Calculations on antisite Mg on the Zn sublattice in ZnMg<sub>2</sub>O<sub>3</sub> (Cmc2<sub>1</sub>) (at the defect's most favorable μ limit) with r2SCAN with HSE06 band edges yield a formation energy with Fermi level at valence band top (charge 0) of 0.16 eV.
With r2SCAN, we obtain for Fe<sub>2</sub>CuSr<sub>3</sub>O<sub>8</sub>(001) surface (Pmmm) (FeO<sub>2</sub>-terminated, with Sr beneath and, on the other side, SrO-terminated, with FeO<sub>2</sub> beneath) a mean surface energy of 1.13 J/m² and a mean tensile surface stress averaged over directions of 2.8 N/m.